DFT results

| compound | space group | system | functional | computed band gap [eV] |
|---|---|---|---|---|
| rhombohedral Cd2Pb2SeTe3 | #160 | same cell size and shape as Cd2Hg2SeTe3 | GW (G0W0 from r2SCAN) | 1.17 |